First-principles data

1. Sn2SSe (R-3m), Br_Se, sublattice concentration 1/7: DFT (PBE) lattice constant a 4.249 Å, lattice constant c 20.85 Å, mean distance from the doped site to its 6 nearest neighbours 3.200 Å, change in volume per atom 3.456 %